First-principles data

Within hybrid DFT (HSE06), interstitial W in alpha-Al2O3 [R-3c] (charge +2, spin 1, about S6 symmetry, nucleus: Al with 6 O at 1.81 to 2.00 Å, 2.89 Å from the atom with the most spin, mean of 6 alike) (remark: the isotropic part lacks core polarization) is found to have a ²⁷Al principal hyperfine constant Aii (smallest in magnitude) of 4.05 MHz, an intermediate-magnitude principal value of the ²⁷Al hyperfine tensor of 4.21 MHz and a largest-magnitude principal value of the ²⁷Al hyperfine tensor of 6.20 MHz.
Within hybrid DFT (HSE06), a complex of a Be atom occupying an Al lattice site and a Li atom occupying an Al lattice site (BeAl–LiAl) in wurtzite AlN [P6_3mc] (charge -1, spin 1, about C1 symmetry, nucleus: Al with 4 N at 1.87 to 1.91 Å, 4.64 Å from the atom with the most spin) (remark: the isotropic part lacks core polarization) is found to have a ²⁷Al principal hyperfine constant Aii (smallest in magnitude) of -12.3 MHz, an intermediate-magnitude principal value of the ²⁷Al hyperfine tensor of -13.6 MHz and a largest-magnitude principal value of the ²⁷Al hyperfine tensor of -14.0 MHz.